Relaxed structures from a DFT study of interstitial Be at the threading mixed (a+c) dislocation in GaN (P63mc)

They can include metastable forms and reference structures, such as a clean host or a free molecule. Learned potentials proposed many of the starting structures, and made any amorphous part.

The defect in the dipole's cell (BeGa336N336), relaxed in r2SCAN:
673
Lattice="19.2073 -19.3712 2.4399 18.9034 19.3712 -3.2153 0 0 10.3674" pbc="T T T"
N 13.799 12.051 -1.989
N 21.733 9.211 -1.757
N 17.024 11.969 -1.773
N 23.37 11.99 -1.77
N 20.219 11.972 -1.709
N 15.7 14.802 -1.67
N 18.841 14.751 -1.585
N 21.984 14.757 -1.595
Ga 28.042 7.454 -1.523
Ga 13.715 10.155 -1.463
Ga 26.461 10.165 -1.371
N 20.683 17.537 -1.383
N 17.534 17.563 -1.367
Ga 15.309 7.288 -1.336
Ga 26.62 4.711 -1.16
Ga 24.92 7.422 -1.21
Ga 16.931 10.101 -1.205
Ga 23.32 10.156 -1.164
Ga 15.434 12.931 -1.18
Ga 24.963 12.919 -1.167
Ga 18.56 7.343 -1.115
Ga 21.765 7.387 -1.08
Ga 20.143 10.125 -1.111
Ga 18.636 12.888 -1.055
Ga 21.815 12.905 -1.05
Ga 23.498 4.656 -0.964
Ga 20.327 4.614 -0.923
Ga 17.294 15.685 -0.905
Ga 20.438 15.672 -0.881
Ga 25.417 1.942 -0.757
Ga 28.613 2.049 -0.838
Ga 22.268 1.875 -0.679
Ga 19.14 18.451 -0.658
Ga 35.342 0.949 -0.598
Ga 32.158 1.192 -0.635
Ga 19.115 1.831 -0.648
N 32.61 4.811 -0.395
N 7.089 4.656 -0.263
Ga 12.843 0.549 -0.127
Ga 34.169 3.749 -0.117
N 10.364 4.592 -0.088
Ga 9.887 0.854 0.044
N 8.87 7.416 -0.041
Ga 3.586 0.926 0.079
Ga 6.745 0.924 0.06
N 29.533 4.83 0.235
N 10.543 10.231 0.15
Ga 16.764 -3.796 0.293
Ga 5.454 3.707 0.28
N 12.129 7.333 0.268
Ga 8.662 3.68 0.351
N 13.74 4.41 0.44
N 27.976 7.483 0.418
Ga 7.216 6.487 0.467
N 13.763 10.141 0.513
Ga 11.933 3.588 0.58
Ga 31.197 4.202 0.637
N 15.345 7.271 0.636
N 26.414 10.19 0.573
N 12.199 -4.772 0.721
Ga 10.432 6.43 0.672
N 24.897 7.419 0.736
Ga 15.39 -6.589 0.817
N 31.792 -4.361 0.802
N 26.592 4.692 0.783
N 18.577 7.325 0.847
N 16.947 10.107 0.76
N 20.138 10.13 0.846
N 23.295 10.167 0.786
N 15.433 12.951 0.795
N 24.915 12.952 0.781
N 10.649 -7.439 0.88
N 17.121 4.504 0.932
Ga 29.6 6.633 0.868
N 21.766 7.375 0.873
Ga 12.093 9.211 0.935
N 18.622 12.912 0.905
N 21.784 12.93 0.903
Ga 31.436 -6.262 0.981
N 20.353 4.582 1.036
N 23.512 4.629 0.986
N 33.613 -1.678 1.08
N 28.718 2.007 1.127
Ga 13.68 6.296 1.062
Ga 28.023 9.284 1.055
N 17.261 15.728 1.058
N 20.395 15.711 1.073
N 7.568 -7.387 1.242
Ga 13.838 -4.056 1.177
Be 30.655 -3.244 1.239
N 30.599 -1.471 1.165
N 25.48 1.896 1.201
Ga 13.785 11.963 1.247
Ga 12.279 -6.582 1.328
N 9.238 -4.664 1.273
N 32.162 1.226 1.331
N 15.991 1.653 1.341
N 19.144 1.786 1.31
N 22.307 1.842 1.277
Ga 26.504 6.535 1.296
Ga 15.311 9.148 1.263
Ga 24.892 9.249 1.344
N 19.089 18.496 1.295
N 27.313 -0.785 1.447
N 35.369 1.013 1.362
Ga 28.188 3.839 1.361
Ga 16.963 6.393 1.43
Ga 18.538 9.188 1.449
Ga 16.996 11.959 1.446
Ga 10.699 -9.239 1.492
N 6.192 -4.606 1.515
Ga 33.409 -3.572 1.46
N 24.183 -0.907 1.529
Ga 23.374 6.482 1.51
Ga 21.737 9.221 1.475
Ga 20.201 11.968 1.52
Ga 23.369 11.99 1.465
N 29.12 -3.559 1.586
N 11.202 -1.979 1.563
N 21.034 -0.955 1.607
Ga 15.571 3.527 1.576
Ga 25.122 3.745 1.642
Ga 20.197 6.447 1.555
Ga 21.959 14.746 1.639
Ga 15.655 14.777 1.598
N 8.075 -1.842 1.697
N 14.745 -1.357 1.691
N 17.869 -1.048 1.695
Ga 18.794 3.655 1.732
Ga 21.984 3.702 1.74
Ga 18.805 14.736 1.65
Ga 9.177 -6.501 1.783
N 26.1 -3.66 1.818
N 4.929 -1.826 1.788
Ga 35.214 -0.871 1.811
N 12.823 0.582 1.803
N 34.12 3.805 1.82
Ga 20.648 17.517 1.848
Ga 10.838 -3.817 1.851
N 22.947 -3.703 1.861
Ga 32.13 -0.679 1.88
Ga 27.152 1.075 1.903
Ga 17.489 17.535 1.864
N 19.823 -3.745 1.974
N 9.901 0.895 1.995
Ga 20.778 0.917 2.035
N 3.613 0.951 2.034
N 6.77 0.951 2.014
Ga 23.944 0.962 1.972
N 23.073 -14.723 2.136
N 21.596 -6.492 2.143
N 24.787 -6.466 2.099
Ga 7.789 -3.701 2.149
Ga 28.898 -1.722 2.074
Ga 17.645 0.84 2.082
Ga 30.49 1.891 2.107
Ga 33.835 1.941 2.132
N 19.9 -14.73 2.202
N 23.256 -9.232 2.237
N 28.04 -6.444 2.243
N 16.743 -3.878 2.228
Ga 25.816 -1.778 2.223
Ga 14.644 0.588 2.241
N 5.479 3.731 2.238
N 21.625 -11.987 2.266
N 24.826 -11.968 2.254
N 20.08 -9.257 2.338
N 26.479 -9.206 2.308
N 18.456 -6.541 2.343
Ga 4.674 -3.685 2.285
Ga 22.663 -1.833 2.303
N 8.693 3.715 2.313
N 16.778 -14.679 2.391
N 18.468 -11.983 2.426
Ga 19.515 -1.879 2.397
Ga 12.871 -1.386 2.401
Ga 9.714 -0.991 2.394
N 7.239 6.505 2.428
Ga 27.789 -4.533 2.515
Ga 16.367 -2.032 2.513
Ga 3.386 -0.916 2.525
Ga 6.544 -0.919 2.473
N 11.963 3.613 2.537
N 31.046 3.776 2.452
Ga 19.623 -18.454 2.56
N 16.934 -9.26 2.602
Ga 21.433 -4.626 2.631
Ga 24.573 -4.586 2.552
N 10.467 6.449 2.639
Ga 21.483 -15.684 2.741
N 15.347 -11.932 2.739
Ga 11.563 1.716 2.725
Ga 8.393 1.834 2.743
Ga 5.227 1.862 2.733
Ga 23.215 -7.374 2.796
Ga 26.423 -7.328 2.846
N 15.333 -6.562 2.755
Ga 18.355 -4.686 2.825
Ga 2.061 1.85 2.76
N 29.548 6.54 2.805
Ga 18.341 -15.69 2.851
Ga 20.061 -12.927 2.941
Ga 23.223 -12.905 2.857
Ga 21.688 -10.158 2.921
Ga 24.867 -10.122 2.9
Ga 20.07 -7.417 2.918
N 31.444 -6.361 2.942
Ga 32.69 4.652 2.868
N 12.126 9.214 2.909
N 13.79 -9.241 3
N 13.719 -3.774 2.994
Ga 7.107 4.632 2.959
N 13.737 6.308 3.041
N 27.978 9.244 2.995
Ga 18.545 -10.174 3.104
Ga 28.09 -10.089 3.053
Ga 10.364 4.551 3.125
Ga 16.938 -12.903 3.172
N 12.212 -11.894 3.19
Ga 16.96 -7.444 3.215
Ga 29.703 -7.256 3.209
N 26.455 6.486 3.24
Ga 8.855 7.406 3.176
N 15.336 9.158 3.233
N 13.777 12.026 3.209
N 12.216 -6.525 3.267
Ga 15.304 -4.723 3.312
N 28.101 3.737 3.307
N 24.867 9.23 3.29
Ga 15.418 -10.141 3.436
N 10.642 -9.205 3.434
N 33.362 -3.529 3.404
N 16.988 6.378 3.394
N 18.552 9.187 3.409
N 21.731 9.212 3.427
Ga 10.497 10.232 3.365
N 17.011 11.977 3.409
N 23.366 11.992 3.414
N 15.531 3.528 3.523
Ga 29.671 4.766 3.509
N 20.189 6.425 3.511
N 23.343 6.452 3.459
Ga 12.082 7.316 3.478
N 20.211 11.977 3.476
Ga 13.853 -12.777 3.586
N 25.061 3.695 3.587
N 15.593 14.818 3.551
N 18.802 14.76 3.607
N 21.97 14.76 3.591
Ga 13.839 -7.445 3.66
N 9.116 -6.459 3.726
N 18.759 3.624 3.691
N 21.937 3.661 3.693
Ga 13.764 4.43 3.671
Ga 28.04 7.454 3.665
Ga 13.71 10.141 3.743
Ga 31.907 -4.687 3.807
N 10.74 -3.732 3.786
N 35.156 -0.824 3.768
N 32.106 -0.631 3.818
Ga 26.461 10.165 3.814
N 20.666 17.538 3.803
N 17.493 17.563 3.818
Ga 12.271 -10.102 3.859
N 23.872 0.91 3.927
N 27.052 1.01 3.851
N 30.294 1.335 3.918
Ga 15.31 7.285 3.851
Ga 12.352 -4.724 3.967
N 28.893 -1.713 4.041
N 17.596 0.795 4.032
N 20.721 0.867 3.987
Ga 26.615 4.713 4.028
Ga 24.919 7.423 3.975
Ga 16.927 10.104 3.98
Ga 23.318 10.157 4.02
Ga 15.404 12.924 4.01
Ga 24.961 12.919 4.017
Ga 10.716 -7.414 4.125
N 7.721 -3.65 4.094
N 33.835 2.049 4.083
Ga 17.08 4.556 4.146
Ga 18.56 7.344 4.069
Ga 21.765 7.387 4.104
Ga 20.141 10.127 4.074
Ga 18.623 12.891 4.132
Ga 21.81 12.906 4.135
N 4.619 -3.643 4.235
N 25.754 -1.832 4.176
N 14.605 0.557 4.174
Ga 23.498 4.653 4.219
N 22.602 -1.888 4.256
Ga 33.526 -1.757 4.324
N 12.816 -1.316 4.336
Ga 20.327 4.613 4.261
Ga 17.229 15.687 4.291
Ga 20.416 15.673 4.305
N 19.458 -1.938 4.351
N 6.484 -0.871 4.428
N 9.654 -0.937 4.353
Ga 25.418 1.929 4.423
Ga 28.575 2.065 4.352
N 19.648 -18.42 4.516
Ga 7.592 -7.383 4.484
Ga 9.268 -4.687 4.518
N 24.523 -4.638 4.506
N 27.743 -4.58 4.482
N 16.361 -2.115 4.462
N 3.331 -0.872 4.478
Ga 19.116 1.829 4.535
Ga 22.27 1.871 4.504
Ga 19.116 18.449 4.526
N 21.371 -4.675 4.58
Ga 30.302 -0.567 4.556
Ga 35.358 0.957 4.593
Ga 32.224 1.184 4.597
Ga 15.97 1.727 4.564
N 21.498 -15.659 4.694
Ga 27.259 -0.766 4.68
N 11.5 1.801 4.682
N 2.013 1.891 4.714
N 5.183 1.903 4.688
N 8.354 1.883 4.699
N 18.34 -15.655 4.801
N 23.231 -12.889 4.811
N 23.185 -7.398 4.752
N 26.421 -7.345 4.812
N 18.269 -4.752 4.768
Ga 6.183 -4.619 4.753
Ga 11.15 -2.065 4.798
Ga 21.009 -0.92 4.835
Ga 24.152 -0.879 4.763
N 32.551 4.743 4.796
N 20.048 -12.912 4.891
N 21.668 -10.16 4.872
N 24.872 -10.12 4.858
N 20.015 -7.445 4.866
Ga 8.042 -1.874 4.925
Ga 14.718 -1.277 4.93
Ga 17.849 -0.988 4.918
N 7.089 4.658 4.921
N 18.501 -10.182 5.049
N 28.119 -10.088 5.022
Ga 26.071 -3.63 5.027
Ga 4.898 -1.846 5.018
N 16.895 -12.894 5.115
Ga 22.928 -3.676 5.09
Ga 29.071 -3.378 5.117
Ga 12.844 0.55 5.057
Ga 34.162 3.747 5.074
N 10.364 4.595 5.097
N 8.87 7.422 5.144
N 16.881 -7.486 5.158
N 29.745 -7.252 5.18
N 15.179 -4.82 5.249
Ga 19.811 -3.71 5.208
Ga 6.746 0.925 5.244
Ga 9.888 0.855 5.228
Ga 18.105 -17.516 5.272
Ga 24.767 -6.434 5.329
Ga 3.588 0.928 5.263
N 10.539 10.247 5.341
Ga 19.952 -14.763 5.437
Ga 23.11 -14.747 5.366
N 15.348 -10.182 5.377
Ga 21.593 -6.468 5.375
N 29.561 4.79 5.439
N 13.754 -12.88 5.526
Ga 21.654 -11.995 5.499
Ga 24.836 -11.97 5.481
Ga 23.261 -9.218 5.466
Ga 26.465 -9.183 5.53
Ga 28.011 -6.383 5.462
Ga 16.765 -3.798 5.477
Ga 5.455 3.708 5.464
Ga 8.663 3.681 5.535
N 12.129 7.34 5.453
Ga 16.844 -14.741 5.627
Ga 20.104 -9.25 5.575
N 13.759 -7.489 5.599
Ga 18.474 -6.517 5.584
N 31.618 -4.466 5.614
N 13.74 4.413 5.625
N 27.986 7.47 5.603
Ga 18.514 -12.006 5.664
Ga 7.217 6.49 5.651
N 13.752 10.17 5.71
N 12.206 -10.147 5.798
Ga 16.976 -9.28 5.846
Ga 11.933 3.591 5.765
N 15.341 7.281 5.822
N 26.417 10.185 5.757
N 12.199 -4.773 5.904
Ga 31.182 4.043 5.91
Ga 10.432 6.435 5.856
N 24.898 7.419 5.92
N 16.945 10.112 5.943
Ga 15.397 -11.992 5.987
Ga 15.389 -6.591 6.001
N 26.593 4.693 5.969
N 18.575 7.328 6.03
N 20.136 10.132 6.03
N 23.295 10.167 5.969
N 15.428 12.949 5.972
N 24.915 12.95 5.965
N 10.649 -7.441 6.064
N 17.118 4.508 6.116
Ga 29.609 6.603 6.054
N 21.764 7.378 6.057
Ga 12.092 9.227 6.12
N 18.615 12.912 6.09
N 21.781 12.93 6.087
Ga 13.844 -9.275 6.245
Ga 31.351 -6.288 6.16
N 20.349 4.584 6.219
N 23.505 4.636 6.168
Ga 13.679 6.302 6.246
Ga 28.027 9.274 6.238
N 17.21 15.725 6.242
N 33.511 -1.721 6.271
N 28.631 2.006 6.292
N 20.378 15.709 6.258
Ga 12.277 -11.937 6.434
N 7.566 -7.387 6.426
Ga 13.838 -4.057 6.361
N 25.439 1.911 6.376
Ga 15.3 9.168 6.444
Ga 13.731 12.055 6.398
Ga 12.279 -6.583 6.512
N 9.236 -4.665 6.457
N 30.28 -0.549 6.481
N 32.227 1.304 6.517
N 15.987 1.655 6.525
N 19.138 1.788 6.493
N 22.292 1.846 6.459
Ga 26.506 6.534 6.481
Ga 24.893 9.249 6.528
N 19.083 18.494 6.477
Ga 33.151 -3.623 6.625
N 27.231 -0.755 6.609
N 35.356 1.011 6.552
Ga 28.187 3.832 6.563
Ga 16.96 6.398 6.612
Ga 18.535 9.191 6.632
Ga 16.983 11.966 6.628
Ga 23.367 11.991 6.649
Ga 10.699 -9.241 6.678
N 6.187 -4.606 6.7
N 11.2 -1.979 6.747
N 24.156 -0.902 6.714
Ga 20.195 6.449 6.738
Ga 23.372 6.486 6.693
Ga 21.735 9.224 6.658
Ga 20.196 11.971 6.703
Ga 15.546 14.781 6.732
N 21.021 -0.954 6.789
Ga 15.568 3.53 6.758
Ga 25.112 3.755 6.824
Ga 18.772 14.739 6.825
Ga 21.949 14.747 6.82
N 29.033 -3.394 6.933
N 8.072 -1.843 6.882
N 14.742 -1.357 6.874
N 17.863 -1.047 6.878
Ga 18.791 3.657 6.915
Ga 21.979 3.705 6.923
Ga 9.176 -6.502 6.967
Ga 10.837 -3.817 7.035
N 22.926 -3.703 7.041
N 26.032 -3.654 6.973
N 4.922 -1.826 6.973
Ga 35.161 -0.881 6.993
Ga 32.097 -0.654 7.04
N 12.821 0.582 6.986
N 34.137 3.837 7.008
Ga 17.48 17.529 7.04
Ga 20.643 17.516 7.029
Ga 27.083 1.086 7.087
N 18.058 -17.466 7.226
N 19.813 -3.746 7.157
N 3.61 0.95 7.218
N 9.9 0.895 7.179
Ga 20.768 0.918 7.218
N 6.769 0.951 7.198
Ga 23.922 0.965 7.156
Ga 30.323 1.377 7.154
N 23.074 -14.722 7.32
N 21.591 -6.495 7.327
N 24.78 -6.465 7.288
Ga 7.786 -3.701 7.333
Ga 28.882 -1.573 7.291
Ga 17.64 0.84 7.266
Ga 33.837 1.981 7.339
N 19.898 -14.729 7.386
N 21.623 -11.988 7.45
N 24.826 -11.965 7.438
N 23.254 -9.234 7.42
N 28.036 -6.412 7.419
N 16.738 -3.88 7.412
Ga 25.791 -1.775 7.405
Ga 14.642 0.589 7.425
N 5.479 3.731 7.422
N 20.077 -9.26 7.522
N 26.48 -9.197 7.491
N 18.451 -6.545 7.527
Ga 4.666 -3.685 7.47
Ga 22.647 -1.834 7.486
N 8.693 3.715 7.497
N 16.768 -14.683 7.571
N 18.463 -11.986 7.609
Ga 19.507 -1.88 7.58
Ga 12.869 -1.386 7.584
Ga 9.712 -0.991 7.578
N 7.242 6.508 7.612
Ga 19.63 -18.452 7.746
Ga 24.542 -4.586 7.746
Ga 27.7 -4.503 7.685
Ga 16.363 -2.033 7.697
Ga 3.376 -0.917 7.709
Ga 6.54 -0.919 7.657
N 11.963 3.615 7.721
N 31.072 3.763 7.729
N 16.926 -9.27 7.787
Ga 21.42 -4.628 7.816
N 10.469 6.452 7.822
Ga 21.483 -15.682 7.925
N 15.327 -11.956 7.926
N 15.33 -6.565 7.939
Ga 11.562 1.717 7.908
Ga 2.057 1.848 7.945
Ga 8.392 1.834 7.926
Ga 5.226 1.862 7.917
Ga 18.338 -15.687 8.036
Ga 23.223 -12.903 8.04
Ga 23.211 -7.377 7.982
Ga 26.428 -7.316 8.032
Ga 18.35 -4.69 8.009
Ga 32.683 4.687 8.04
N 29.547 6.547 7.988
Ga 20.059 -12.926 8.125
Ga 21.686 -10.159 8.105
Ga 24.869 -10.118 8.084
Ga 20.066 -7.42 8.103
N 31.415 -6.263 8.129
Ga 7.108 4.633 8.142
N 12.128 9.225 8.094
Ga 28.092 -10.079 8.239
N 13.785 -9.248 8.184
N 13.718 -3.776 8.178
N 13.736 6.311 8.224
N 27.977 9.245 8.178
Ga 18.542 -10.177 8.287
Ga 10.364 4.553 8.308
Ga 16.932 -12.907 8.357
N 12.205 -11.904 8.371
Ga 16.955 -7.451 8.399
Ga 29.726 -7.213 8.394
N 26.456 6.486 8.424
Ga 8.858 7.412 8.358
N 15.337 9.164 8.414
N 12.215 -6.527 8.451
Ga 15.302 -4.727 8.497
N 28.104 3.731 8.502
N 24.868 9.23 8.473
Ga 10.503 10.255 8.542
Ga 15.408 -10.157 8.619
N 10.643 -9.21 8.618
N 33.181 -3.573 8.604
N 16.987 6.38 8.577
N 23.343 6.454 8.642
N 18.555 9.184 8.592
N 15.53 3.53 8.705
Ga 29.685 4.753 8.659
N 20.189 6.426 8.694
Ga 12.083 7.322 8.66
Ga 13.825 -12.825 8.764
Ga 13.837 -7.451 8.844
N 25.057 3.704 8.77
N 9.116 -6.461 8.91
N 35.151 -0.832 8.94
N 18.758 3.626 8.874
N 21.936 3.664 8.877
Ga 13.762 4.431 8.854
Ga 12.269 -10.114 9.044
N 10.739 -3.733 8.969
N 32.133 -0.637 8.962
N 27.041 1.041 9.048
Ga 31.412 -4.333 9.132
N 23.87 0.919 9.113
N 30.274 1.233 9.108
Ga 12.35 -4.726 9.151
N 28.8 -1.612 9.213
N 17.595 0.797 9.215
N 20.719 0.87 9.172
Ga 10.716 -7.418 9.309
N 7.719 -3.651 9.277
N 33.813 2.05 9.295
Ga 17.078 4.557 9.329
N 4.613 -3.644 9.419
N 22.593 -1.883 9.441
N 25.736 -1.819 9.367
N 14.604 0.558 9.358
N 19.455 -1.936 9.535
Ga 33.521 -1.774 9.489
N 12.816 -1.316 9.519
N 9.654 -0.938 9.537
N 27.619 -4.59 9.644
N 16.36 -2.114 9.646
N 6.483 -0.872 9.611
N 19.644 -18.423 9.701
Ga 7.593 -7.386 9.668
Ga 9.267 -4.688 9.701
N 24.503 -4.628 9.701
N 3.329 -0.874 9.661
Ga 15.968 1.728 9.747
N 21.363 -4.674 9.765
Ga 29.153 -3.471 9.818
Ga 30.363 -0.729 9.75
N 21.499 -15.661 9.878
N 23.185 -7.398 9.936
Ga 6.18 -4.619 9.936
Ga 24.143 -0.873 9.942
Ga 27.24 -0.74 9.863
N 11.499 1.801 9.866
N 2.009 1.889 9.898
N 5.181 1.902 9.872
N 8.353 1.882 9.883
N 18.342 -15.656 9.985
N 23.232 -12.889 9.994
N 24.874 -10.12 10.042
N 20.017 -7.443 10.049
N 26.425 -7.347 9.997
N 18.267 -4.75 9.952
Ga 11.149 -2.066 9.982
Ga 21.004 -0.917 10.019
N 20.051 -12.911 10.074
N 21.67 -10.159 10.056
Ga 8.042 -1.875 10.109
Ga 14.717 -1.276 10.113
Ga 17.847 -0.987 10.101
N 18.506 -10.177 10.232
N 28.125 -10.078 10.208
Ga 26.058 -3.618 10.226
Ga 4.896 -1.847 10.201
N 16.904 -12.882 10.299
N 16.884 -7.481 10.34
Ga 22.917 -3.672 10.276
N 29.768 -7.207 10.378
N 15.18 -4.819 10.433
Ga 19.807 -3.707 10.393
Ga 18.098 -17.52 10.456
Ga 23.11 -14.747 10.549
Ga 24.769 -6.429 10.506
Ga 19.954 -14.764 10.62
N 15.354 -10.169 10.558
Ga 23.263 -9.217 10.65
Ga 21.594 -6.466 10.557
Ga 28.006 -6.351 10.636
N 13.766 -12.847 10.702
Ga 21.656 -11.995 10.683
Ga 24.838 -11.969 10.664
Ga 26.467 -9.179 10.713
Ga 16.856 -14.727 10.814
Ga 18.522 -12 10.848
Ga 20.108 -9.247 10.758
N 13.76 -7.486 10.783
Ga 18.476 -6.514 10.767
N 12.206 -10.142 10.983
Ga 16.98 -9.273 11.027
Ga 15.404 -11.978 11.163
Ga 13.846 -9.273 11.427
Ga 12.278 -11.935 11.613
N 18.048 -17.469 12.41
